DFT results

Si(100)-(2×1) with the dangling bond of each dimer atom saturated by H, band of the Ru-C stretch of CH bonded to two C and Ru (the higher in wavenumber of 2 such; one mode per cell) at the reacting site after the step Si-H* + RuCp2 → Si-Ru(C5H5)* + CpH, 1.2 nm² cell | rev-vdW-DF2 (remark: the product may have lower forms) | harmonic normal-mode frequency 413 cm⁻¹
α-Al2O3 [R-3c], C on O's site next to interstitial Cu, charge -1, C1 symmetry, local vibrational mode: the highest of 2 | RPBE at r2SCAN's lattice (remark: its lab check passed, but had no case like this) | mode frequency (harmonic) 1031 cm⁻¹
β-Si3N4 [P63/m], interstitial C, charge +3, Cs symmetry, local vibrational mode: the highest of 3 | HSE06 at r2SCAN's lattice | mode frequency (harmonic) 1278 cm⁻¹
low-cristobalite SiO₂(101) (NH₂ coverage: 4.9 nm⁻²), band of the skeletal bend at N bonded to two C and Hf (mixed with the skeletal bend at Hf bonded to five N; the lower in wavenumber of 2 such; one mode per cell) at the reacting site after the step N-H* + Hf(NEtMe)4 → N-Hf(NEtMe)3* + HNEtMe, 1.6 nm² cell | PBEsol (remark: such values missed their lab check in r2SCAN+rVV10; one of several forms of this termination; the product may have lower forms; less sure, as it couples to atoms that were held) | harmonic normal-mode frequency 332 cm⁻¹
zinc-blende SiGe, complex of boron substituting for germanium and hydrogen at an interstitial site (B_Ge–Hᵢ), an ordered alloy, charge 0, C3v symmetry, local vibrational mode: the highest of 6, an asymmetric B-H-Si stretch | PBEsol at r2SCAN's lattice (remark: rough, as the stretch pulls hard on its neighbours) | harmonic mode frequency ω (64-site supercell, Brillouin zone sampled at one point) 1887 cm⁻¹
hydroxylated monoclinic HfO2(-111), with 2.3 terminal OH and 2.3 bridging OH per nm², band of the antisymmetric C-H stretch of CH3 bonded to O (6 modes per cell) at the reacting site after the step O-H* + Hf(OMe)4 → O-Hf(OMe)3* + MeOH, 1.3 nm² cell | rev-vdW-DF2 (remark: such values missed their lab check in r2SCAN+rVV10; the product may have lower forms) | intensity-weighted band centre (harmonic) 2977 cm⁻¹
β-Ga₂O₃ [C2/m, no. 12], complex of carbon substituting for oxygen and hydrogen at an interstitial site (C_O–Hᵢ), charge +3, at a 3-fold site of O, C1 but nearly Cs symmetry, local vibrational mode: the 2nd highest of 5, a bend or wag of H across its bond to C | RPBE at r2SCAN's lattice | mode frequency (harmonic) 1318 cm⁻¹
wurtzite GaN [P63mc], As on N's site next to P on N's site, charge +2, C1 symmetry, local vibrational mode: the highest of 2, in a phonon gap | r2SCAN (remark: its lab check passed, but had no case like this) | mode frequency (harmonic) 462 cm⁻¹
monoclinic InGaZnO₄ [P2/m, no. 10], silicon substituting for gallium (SiGa), Ga and Zn ordered in rows, charge +1, Cs symmetry, local vibrational mode: the highest of 4, mainly a stretch of O-Si | r2SCAN (remark: its lab check passed, but had no case like this) | mode frequency (harmonic) 897 cm⁻¹ | harmonic frequency with the defect's ²⁸Si replaced by ³⁰Si 884 cm⁻¹ | harmonic vibrational frequency with ¹⁸O substituted for ¹⁶O at an O site 1.64 Å from the defect Si atom 873 cm⁻¹
4H-SiC(0001), with one H on each top Si atom, band of the rock of CH3 bonded to Si (the highest in wavenumber of 3 such; 3 modes per cell) at the reacting site after the step Si-H* + SiMe3(NMe2) → Si-SiMe3* + HNMe2, 1.0 nm² cell | rev-vdW-DF2 (remark: the product may have lower forms) | intensity-weighted band centre (harmonic) 835 cm⁻¹
monoclinic ZrO₂ [P2₁/c, no. 14], complex of carbon substituting for oxygen and carbon substituting for oxygen (CO–CO), charge +4, at a 3-fold site of O, C1 symmetry, local vibrational mode: the highest of 3, shared by the defect's C and C | PBEsol at r2SCAN's lattice (remark: its lab check passed, but had no case like this) | mode frequency (harmonic) 1520 cm⁻¹
H-covered Ge(001)-2×1, band of the antisymmetric Ge-H stretch of GeH2 bonded to two Ge (2 modes per cell) at the reacting site before the step H* + H* → H2(g) (with both atoms from the first of two neighbouring top atoms that aren't dimerised (GeH-H and GeH-H); each site atom also has an outer H), 2.6 nm² cell | rev-vdW-DF2 | intensity-weighted band centre (harmonic) 2012 cm⁻¹